Computed values

crystal & system & theory & remark & result \\
\hline
dissociation of adsorbed Al(CH3)2Cp into adsorbed Al(CH3)Cp and adsorbed CH$_3$ on Al/Ru-terminated RuAl(110) & - & harmonic transition-state theory on rev-vdW-DF2 & this method missed its lab check on barriers; an adsorbate's ring lies on the surface, and has nearly left its metal; no saddle was found on the path & log₁₀ of the forward rate constant k$_f$ (s⁻¹) at 200 °C 13.0; log₁₀ of the forward rate constant k$_f$ (s⁻¹) at 300 °C 13.1; log₁₀ of the forward rate constant k$_f$ (s⁻¹) at 400 °C 13.1; 300 °C reverse rate constant per site at unit coverages, log10(k/s⁻¹) 11.7 \\
gas-phase conversion of HfCl$_4$ to Hf(CH$_3$S)Cl$_3$ via protonolysis by CH$_3$SH with release of HCl & - & transition-state theory with Eckart tunneling on ωB97M-V//ωB97X-D3(BJ) & this method missed its lab check on rates & log₁₀ of the rate coefficient in cm³ molecule⁻¹ s⁻¹ at 100 °C in the high-pressure limit -22.9; log₁₀ of the rate coefficient in cm³ molecule⁻¹ s⁻¹ at 200 °C in the high-pressure limit -21.0; log₁₀ of the rate coefficient in cm³ molecule⁻¹ s⁻¹ at 300 °C in the high-pressure limit -19.7; log₁₀ of the rate coefficient in cm³ molecule⁻¹ s⁻¹ at 400 °C in the high-pressure limit -18.8 \\
4H-silicon carbide & F-Ge pair (FC–GeSi), 4H polytype, charge -1, on the C site with 4 Si at 1.88 to 1.90 Å and the Si site with 4 C at 1.88 to 1.89 Å, atom: Si with 3 C at 1.85 Å and 3 Si at 2.50 to 2.52 Å, 2.5 Å from the defect & PBEsol ΔSCF on r²SCAN geometries & such values missed their lab check; the frozen core may make Si's shifts 10 to 20% too large & Si 2p binding energy shift with respect to the corresponding site in the pristine bulk -1.34 eV; Si 2p core-level binding energy shift relative to the average over Si sites in the perfect crystal -1.32 eV \\
SiO$_2$ on Si$_{0.75}$Ge$_{0.25}$(001) pseudomorphic to Si & Si atom (bonded to 4 O at 1.61 to 1.63 Å; 5.2 Å from the defect's centre; 1.4 Å into the amorphous SiO2 from the interface) at interstitial H (charge 0; spin moment 1 μB; 0.9 Å into the amorphous SiO2 from the interface) in a stack & r²SCAN ΔSCF on HSE06 geometries & atoms' shifts narrowly missed their lab check; one small model of the interface; the alloy is an ordered stand-in; the mean of any spin-split line; the frozen core made Si's shifts 12% too large in test molecules & Si 2p core-level shift relative to the same atom in the defect-free structure -0.03 eV \\